Computed values

- initially bare TiN(100), then modified (added H: 8.4 per nm²), recoil ejection of NH3 from the surface, kick along the outward normal to the group NH3 as a whole, which has 1 N-Ti bond to the surface and whose N lies 0.65 Å below the highest atom, 0.71 nm² cell at 0 K: r2SCAN (remark: not checked against measurements) energy to remove a neutral NH₃ fragment to infinity without any relaxation 1.51 eV
- hydroxylated monoclinic HfO₂(1̄11) (2.3 terminal and 2.3 bridging OH per nm²) with OH replaced by Br at 0.8 per nm², recoil ejection of Br from the surface, outward normal impulse on an outermost bromine atom bound to the surface via 3 hafnium neighbors, 1.31 nm² simulation cell at 0 K: RPBE on r2SCAN geometries (remark: not checked against measurements) unrelaxed binding energy of Br (cost of removal as a neutral atom, all atoms fixed) 4.50 eV